Simulation summary

formula & case & theory & remark & BE(Mo 3d5/2) relative to the Fermi edge with single-line experimental calibration [eV] & Mo 3d5/2 core-level shift with respect to the substrate line [eV] \\
\hline
Mo(110) with half a monolayer of O adsorbed at three-fold hollows in a (2×1) pattern & surface Mo atom (bonded to 2 O and 10 Mo, and to C of the adsorbate; 1.0 Å below the adsorbate-free surface's top heavy atom) beside intact adsorbed tricarbonyl(1,3-cyclohexadiene)ruthenium, coverage 0.89 per nm² & RPBE ΔSCF on r2SCAN+rVV10 geometries & its lab check passed, but had no case like this; at best metastable, as a reacted form is lower & 228.19 & 0.29 \\